Simulation summary

formula & space group & system & functional & remark & result \\
\hline
GaN capped with Si$_3$N$_4$ on its polar surfaces & - & N atom (bonded to 1 H at 1.02 Å and 3 Ga at 1.92 to 1.95 Å; 3.2 Å from the defect's centre; 1.0 Å into the GaN from the interface at the N face (000-1) of GaN) at a Si dangling bond (backed by three N) with added OH (charge 0; 1.4 Å into the amorphous Si3N4 from the interface at the N face (000-1) of GaN) in a stack & HSE06 ΔSCF & atoms' shifts narrowly missed their lab check; one small model of the interface & defect-induced shift in the N 1s binding energy of the same atom -0.27 eV \\
pristine anatase TiO$_2$(101) & - & N atom (in C8H24N4Ta; bonded to 2 C and Ta) of the adsorbed product of the step Ta(NMe2)5 → Ta(NMe2)4* + NMe2*, adsorbed at an areal density of 0.86/nm² & PBEsol ΔSCF on r2SCAN+rVV10 geometries & not checked against measurements; the product may have lower forms & N 1s binding energy shift with respect to N bonded to 2 C and Ta in gaseous pentakis(dimethylamido)tantalum, average of 5 such atoms 1.03 eV \\
clean TiN(100) & - & N atom (bonded to H and 2 C, and to Ti of the surface) of intact adsorbed HNEtMe, adsorbed at an areal density of 0.86/nm² & PBEsol ΔSCF on r2SCAN+rVV10 geometries & not checked against measurements; the hole is probably overscreened in this small cell & core-level N 1s binding-energy shift (relative to N bonded to H and 2 C in gaseous HNEtMe, after adding the adsorbate-free surface's work function) -0.92 eV \\
(101) facet of SiO$_2$ in the α-cristobalite phase capped with 4.9 F per nm² & - & N atom (bonded to 2 C and Sn; one of 3 alike) of intact adsorbed Sn(NMe2)4, adsorbed at an areal density of 0.61/nm² & HSE06 ΔSCF on r2SCAN+rVV10 geometries & not checked against measurements & N 1s CLS w.r.t. N coordinated to 2 C and 1 Sn in a free Sn(NMe2)4 molecule 0.83 eV \\
Si$_3$N$_4$/Si(001) & - & N atom (bonded to 3 Si at 1.65 to 1.78 Å; 2.8 Å from the defect's centre; 3.7 Å into the amorphous Si3N4 from the other interface) at an N vacancy (charge +1; 4.3 Å into the amorphous Si3N4 from the interface) in a stack & r2SCAN ΔSCF on HSE06 geometries & atoms' shifts narrowly missed their lab check; one small model of the interface & N 1s chemical shift from the average binding energy in the bulk-like region of the amorphous Si$_3$N$_4$ in the absence of the defect 1.43 eV \\
bare monoclinic ZrO2(-111) & - & N atom (in C4H10N; bonded to 2 C, and to Zr of the surface) of reacted Ta(NtBu)(NEt2)3 (split into C12H29N3Ta (on O and Zr) and C4H10N (on Zr)), coverage 0.56 per nm² & HSE06 ΔSCF on r2SCAN+rVV10 geometries & not checked against measurements; other products may be lower & ΔBE N 1s (ref. N bonded to 2 C and Ta in gaseous Ta(NtBu)(NEt2)3) -0.72 eV \\
hexagonal La$_2$O$_3$ & - & substitutional nitrogen impurity at the oxygen site paired with a substitutional fluorine impurity at the oxygen site, charge 0, on the O site with 6 La at 2.73 Å and the O site with 4 La at 2.37 to 2.45 Å, atom: N with 4 La at 2.33 to 2.41 Å and 3 O at 2.97 to 2.99 Å, part of the defect & r2SCAN ΔSCF & such values missed their lab check & N 1s core-level shift with respect to N_O in the -1 charge state 0.14 eV; initial-state term of ΔE$_B$(N 1s) (reference: N on the O site, defect charge -1) 0.15 eV; N 1s XPS shift due to final-state effects (referenced to nitrogen substituting for oxygen in the -1 charge state) -0.01 eV \\
NH$_2$/NH-terminated β-Si$_3$N$_4$(0001) with 6.0 NH$_2$ nm⁻² and 6.0 NH nm⁻² & - & N atom (in a molecule with no bond to the surface; bonded to 2 C and Hf; accepting an H bond from N; one of 4 alike) of intact adsorbed Hf(NEtMe)4, adsorbed at an areal density of 0.67/nm² & PBEsol ΔSCF on r2SCAN+rVV10 geometries & not checked against measurements & ΔBE(N 1s) relative to N bonded to 2 C and 1 Hf in Hf(NEtMe)4(g) -0.68 eV \\
clean NiAl(110) & - & N atom (in a molecule with no bond to the surface; bonded to 2 C and Ta; N-C 1.44 to 1.45 Å, N-Ta 2.04 Å; one of 4 alike) of intact adsorbed Ta(NMe2)5, adsorbed at an areal density of 1.08/nm² & r2SCAN ΔSCF on r2SCAN+rVV10 geometries & not checked against measurements; the hole is probably overscreened in this small cell & core-level N 1s binding-energy shift (relative to N bonded to 2 C and Ta in gaseous Ta(NMe2)5, a mean over 4 such atoms, after adding the adsorbate-free surface's work function) -0.40 eV; final-state (screening) part of the N 1s shift (relative to N bonded to 2 C and Ta in gaseous Ta(NMe2)5, a mean over 4 such atoms, after adding the adsorbate-free surface's work function) -1.13 eV \\
m-HfO$_2$ & - & interstitial nitrogen atom paired with a substitutional tantalum impurity at the hafnium site, charge 0, on the O site with 3 Hf at 2.04 to 2.14 Å, atom: N with 1 O at 1.49 Å, 1 Ta at 2.04 Å and 2 Hf at 2.16 to 2.22 Å, part of the defect & PBEsol ΔSCF on r2SCAN geometries & such values missed their lab check & N 1s core-level shift with respect to N_O in the -1 charge state 2.61 eV \\
Si$_2$N$_2$O/Si(001) & - & N atom (bonded to 3 Si at 1.69 to 1.83 Å; 3.5 Å from the defect's centre; 0.3 Å into the Si from the interface) at an N vacancy (charge +1; 3.2 Å into the amorphous Si2N2O from the interface) in a stack & HSE06 ΔSCF & atoms' shifts narrowly missed their lab check; one small model of the interface & defect-induced shift in the N 1s binding energy of the same atom 0.70 eV \\
N2 O1 Si2 & No. 36 & substitutional germanium impurity at the silicon site, charge -2, atom: N with 2 Si at 1.68 Å and 1 Ge at 2.04 Å, 1.8 Å from the defect & r2SCAN ΔSCF & such values missed their lab check; metastable, as the same atoms form a lower defect & change in nitrogen 1s binding energy from its perfect-crystal value -2.56 eV; N 1s BE shift due to initial-state effects, relative to the perfect lattice -2.12 eV; ΔE$_B$(N 1s) due to final-state effects (vs. the pristine host) -0.44 eV \\
(2×1)-reconstructed Si$_{0.5}$Ge$_{0.5}$(100) with each dimer atom capped by a single H & - & N atom (bonded to H, and to Si of the surface) of intact adsorbed NH, adsorbed at an areal density of 0.82/nm² & r2SCAN ΔSCF on r2SCAN+rVV10 geometries & not checked against measurements; one random arrangement of the alloy; at best metastable, as a reacted form is lower; a bond of the surface opens & N 1s core-level shift with respect to N bound to 3 H atoms in gaseous NH$_3$ -4.95 eV; ΔBE_initial(N 1s) vs. N bonded to 3 H in NH$_3$(g) -0.53 eV; N 1s final-state shift (screening part only) vs. N bonded to 3 H in NH$_3$(g) -4.42 eV \\
clean (100) facet of the cubic polymorph of TaN (distorted structure) & - & N atom (in C12H30N4W; bonded to 2 C and W) of reacted W(NtBu)2(NMe2)2 (split into C10H24N3W (on N and Ta) and C2H6N (on Ta)), adsorbed at an areal density of 0.65/nm² & r2SCAN ΔSCF on r2SCAN+rVV10 geometries & not checked against measurements; the thin slab distorts; the surface is metastable, as it has a lower form; the slab is probably too thin, so it may be 0.4 eV off; other products may be lower; the hole is probably overscreened in this small cell & core-level N 1s binding-energy shift (relative to N bonded to 2 C and W in gaseous W(NtBu)2(NMe2)2, after adding the adsorbate-free surface's work function) -1.23 eV; final-state (screening) part of the N 1s shift (relative to N bonded to 2 C and W in gaseous W(NtBu)2(NMe2)2, after adding the adsorbate-free surface's work function) -1.79 eV \\
(0001)-oriented α-Al$_2$O$_3$ with its surface hydroxylated to 15.3 bridging OH per nm² & - & N atom (in C8H24N4Ta; bonded to 2 C and Ta; accepting an H bond from O; one of 4 alike) of the adsorbed product of the step O-H* + Ta(NMe2)5 → O-Ta(NMe2)4* + HNMe2, adsorbed at an areal density of 0.73/nm² & PBEsol ΔSCF on r2SCAN+rVV10 geometries & not checked against measurements; the product may have lower forms & N 1s binding energy shift with respect to N bonded to 2 C and Ta in gaseous pentakis(dimethylamido)tantalum, average of 5 such atoms -1.11 eV \\
adsorbate-free Ir(111) & - & N atom (bonded to 2 C and Hf; one of 2 alike) of intact adsorbed Hf(NEtMe)4, adsorbed at an areal density of 0.63/nm² & RPBE ΔSCF on r2SCAN+rVV10 geometries & not checked against measurements & core-level N 1s binding-energy shift (relative to N bonded to 2 C and Hf in gaseous Hf(NEtMe)4, after adding the adsorbate-free surface's work function) -0.06 eV \\